Simulation summary

With HSE06 hybrid DFT, we obtain for Be(Ga)-Mg(Ga) in wurtzite GaN (charge -1, spin 1/2, about C1 symmetry, nucleus: Ga with 4 N at 1.94 to 1.96 Å, 3.44 Å from the atom with the most spin) (remark: the isotropic part lacks core polarization) a ⁶⁹Ga isotropic hyperfine coupling of -16.1 MHz and a dipolar hyperfine coupling T(⁶⁹Ga) (A∥ = A_iso + 2T) of 0.50 MHz.